Computed values

OH-terminated amorphous Al2O3 (7.2 OH nm⁻²), inhibitor layer of pinacolborane (bound by HBpin + H* → BC6H12O2* + H2), supercell area of 1.11 nm²; r2SCAN+rVV10 (remark: this method missed its lab check on layers' densities and losses; one patch of a glass that a learned potential made; the slab has a lower form); saturation packing density, limited by available sites or by a loss of over 0.6 eV in energy gain relative to the first molecule 2.7 molecules per nm²